{"compound": "orthorhombic MnGdGe2O7", "space_group": "Cmme", "method": "r²SCAN+U", "rms displacement at 298 K (Gd, a) [Å]": 0.066, "rms displacement at 298 K (Gd, b) [Å]": 0.057, "rms displacement at 298 K (Gd, c) [Å]": 0.067, "rms displacement at 298 K (Mn, a) [Å]": 0.087, "rms displacement at 298 K (Mn, b) [Å]": 0.057, "rms displacement at 298 K (Mn, c) [Å]": 0.073}
{"compound": "tetragonal BiMgBaF", "space_group": "P4/nmm", "method": "r²SCAN+rVV10", "rms displacement at 298 K (Ba, c) [Å]": 0.119, "rms displacement at 298 K (Ba, perpendicular to c) [Å]": 0.101, "rms displacement at 298 K (Mg, c) [Å]": 0.126, "rms displacement at 298 K (Mg, perpendicular to c) [Å]": 0.105, "rms displacement at 298 K (Bi, c) [Å]": 0.108, "rms displacement at 298 K (Bi, perpendicular to c) [Å]": 0.099}
{"compound": "rhombohedral RhGdSr3O6", "space_group": "R-3c", "method": "r2SCAN", "rms displacement at 298 K (Sr, c) [Å]": 0.075, "rms displacement at 298 K (Sr, perpendicular to c) [Å]": 0.075, "rms displacement at 298 K (Gd, c) [Å]": 0.058, "rms displacement at 298 K (Gd, perpendicular to c) [Å]": 0.067, "rms displacement at 298 K (Rh, c) [Å]": 0.052, "rms displacement at 298 K (Rh, perpendicular to c) [Å]": 0.058}
{"compound": "CO2", "space_group": "P42/mnm", "method": "r²SCAN+rVV10", "rms displacement at 298 K (C, c) [Å]": 0.185, "rms displacement at 298 K (C, perpendicular to c) [Å]": 0.201, "rms displacement at 298 K (O, c) [Å]": 0.218, "rms displacement at 298 K (O, perpendicular to c) [Å]": 0.224}
{"compound": "rhombohedral NiLa2Ba2Te2O12", "space_group": "R-3", "method": "r²SCAN+U", "rms displacement at 298 K (Te, c) [Å]": 0.062, "rms displacement at 298 K (Te, perpendicular to c) [Å]": 0.055, "rms displacement at 298 K (O, c) [Å]": 0.094, "rms displacement at 298 K (O, perpendicular to c) [Å]": 0.088}
{"compound": "tetragonal GaMnGe", "space_group": "P4/nmm", "method": "r2SCAN", "rms displacement at 298 K (Mn, c) [Å]": 0.086, "rms displacement at 298 K (Mn, perpendicular to c) [Å]": 0.089, "rms displacement at 298 K (Ga, c) [Å]": 0.081, "rms displacement at 298 K (Ga, perpendicular to c) [Å]": 0.106, "rms displacement at 298 K (Ge, c) [Å]": 0.078, "rms displacement at 298 K (Ge, perpendicular to c) [Å]": 0.093}
{"compound": "Cd2B2O5", "space_group": "P-1", "method": "r2SCAN", "rms displacement at 298 K (O, a) [Å]": 0.120, "rms displacement at 298 K (O, b) [Å]": 0.103, "rms displacement at 298 K (O, c) [Å]": 0.100}
{"compound": "orthorhombic SnTi2CaO6", "space_group": "Amm2", "method": "r2SCAN", "rms displacement at 298 K (Ca, a) [Å]": 0.084, "rms displacement at 298 K (Ca, b) [Å]": 0.079, "rms displacement at 298 K (Ca, c) [Å]": 0.096, "rms displacement at 298 K (Ti, a) [Å]": 0.064, "rms displacement at 298 K (Ti, b) [Å]": 0.062, "rms displacement at 298 K (Ti, c) [Å]": 0.086}
{"compound": "orthorhombic dipotassium oxalate (K2C2O4)", "space_group": "Pbam", "method": "r2SCAN", "rms displacement at 298 K (O, a) [Å]": 0.120, "rms displacement at 298 K (O, b) [Å]": 0.123, "rms displacement at 298 K (O, c) [Å]": 0.197}
{"compound": "hexagonal CoCa6N5", "space_group": "P63/mcm", "method": "r2SCAN", "rms displacement at 298 K (Ca, c) [Å]": 0.087, "rms displacement at 298 K (Ca, perpendicular to c) [Å]": 0.089, "rms displacement at 298 K (Co, c) [Å]": 0.086, "rms displacement at 298 K (Co, perpendicular to c) [Å]": 0.068, "rms displacement at 298 K (N, c) [Å]": 0.105, "rms displacement at 298 K (N, perpendicular to c) [Å]": 0.088}
{"compound": "monoclinic V2Ga2O7", "space_group": "C2/c", "method": "r²SCAN+U", "rms displacement at 298 K (Ga, a) [Å]": 0.087, "rms displacement at 298 K (Ga, b) [Å]": 0.075, "rms displacement at 298 K (Ga, c) [Å]": 0.083, "rms displacement at 298 K (V, a) [Å]": 0.082, "rms displacement at 298 K (V, b) [Å]": 0.080, "rms displacement at 298 K (V, c) [Å]": 0.083}
{"compound": "tetragonal AlMg2AgTe4", "space_group": "I-42m", "method": "r²SCAN+rVV10", "rms displacement at 298 K (Ag, c) [Å]": 0.183, "rms displacement at 298 K (Ag, perpendicular to c) [Å]": 0.170, "rms displacement at 298 K (Mg, c) [Å]": 0.141, "rms displacement at 298 K (Mg, perpendicular to c) [Å]": 0.141, "rms displacement at 298 K (Al, c) [Å]": 0.119, "rms displacement at 298 K (Al, perpendicular to c) [Å]": 0.122}
{"compound": "monoclinic Ga2Cu2SeS3", "space_group": "C2", "method": "r2SCAN", "rms displacement at 298 K (Cu, a) [Å]": 0.119, "rms displacement at 298 K (Cu, b) [Å]": 0.120, "rms displacement at 298 K (Cu, c) [Å]": 0.118, "rms displacement at 298 K (Ga, a) [Å]": 0.090, "rms displacement at 298 K (Ga, b) [Å]": 0.092, "rms displacement at 298 K (Ga, c) [Å]": 0.093}
{"compound": "CuAu-ordered Ga2AsP", "method": "r2SCAN", "rms displacement at 298 K (Ga, c) [Å]": 0.087, "rms displacement at 298 K (Ga, perpendicular to c) [Å]": 0.087, "rms displacement at 298 K (As, c) [Å]": 0.080, "rms displacement at 298 K (As, perpendicular to c) [Å]": 0.081, "rms displacement at 298 K (P, c) [Å]": 0.081, "rms displacement at 298 K (P, perpendicular to c) [Å]": 0.081}
{"compound": "rhombohedral NbCu3Se3S", "space_group": "R3m", "method": "r2SCAN", "rms displacement at 298 K (Cu, c) [Å]": 0.123, "rms displacement at 298 K (Cu, perpendicular to c) [Å]": 0.118, "rms displacement at 298 K (Nb, c) [Å]": 0.082, "rms displacement at 298 K (Nb, perpendicular to c) [Å]": 0.079, "rms displacement at 298 K (Se, c) [Å]": 0.106, "rms displacement at 298 K (Se, perpendicular to c) [Å]": 0.097}
{"compound": "YAlGeO5", "space_group": "Pbam", "method": "r2SCAN", "rms displacement at 298 K (Ge, a) [Å]": 0.051, "rms displacement at 298 K (Ge, b) [Å]": 0.052, "rms displacement at 298 K (Ge, c) [Å]": 0.052, "rms displacement at 298 K (O, a) [Å]": 0.072, "rms displacement at 298 K (O, b) [Å]": 0.069, "rms displacement at 298 K (O, c) [Å]": 0.062}